Computed values

An O atom (bonded to 1 In, 1 Ga and 1 Zn; 3.49 Å from the defect) at an O vacancy holding one H (charge +1; as H on metal; the missing O was bonded to 1 In, 1 Ga and 1 Zn; nearest metals Ga at 1.5 Å, Zn at 2.4 Å, In at 3.3 Å, Zn at 3.4 Å and Zn at 3.4 Å) in InGaZnO4 (amorphous, low density, 5.24 g/cm³) was studied in r2SCAN (remark: not checked against measurements; a learned potential made the glass; without the cell's charged background, about 0.2 eV higher per unit of positive charge; with the core hole its sign may differ), where its O 1s binding energy shift in the initial-state approximation, relative to the O mean in the pristine film equals -0.23 eV and its change in the atom's initial-state O 1s binding energy on introducing the defect equals -0.15 eV.